Formula  Space group  System  Functional  Result
BaBiO$_3$  P2$_1$/c  at the lattice parameters of SrBiO$_3$  DFT-r2SCAN  mean distance to the nearest neighbour 2.216 Å; mean distance from the Ba site to its 8 nearest neighbours 2.841 Å
ordered Cd$_{0.5}$Zn$_{0.5}$O  P3m1  under 5 GPa  DFT-PBEsol  lowest optical phonon at the zone centre (negative if imaginary) 51.40 cm⁻¹
Co$_2$Cu$_2$Ni  Imm2  +1% (010) biaxial strain, out-of-plane dimension fixed  DFT-PBEsol  density of states within about 0.2 eV of the Fermi level 1.101 states/eV per atom; spin polarisation near the Fermi level -69.25 %; largest spin moment on one atom 1.645 μB; mean in-plane stress, positive in tension 4.210 GPa
GeHfSi  Fdd2  under 1.5 GPa  CHGNet 0.3.0 (machine-learned potential)  volume 17.0 Å³ per atom
O$_6$OsSr$_2$Zr  P4/mmm  -  MACE-MPA-0 (machine-learned potential)  elastic constant C44 54.54 GPa
TiSiC2  P63mc  +2% biaxial strain in the (0001) plane  WC  theoretical smallest direct gap 1.064 eV
CaSrTi2O6  P4/mmm  at 6 GPa  DFT-PBEsol  mean electron mass 0.51 electron masses
AgGaRe$_2$  P4/mmm  -  LAK  density of states within about 0.2 eV of the Fermi level 0.837 states/eV per atom; mean Fermi velocity 4.585 10⁵ m/s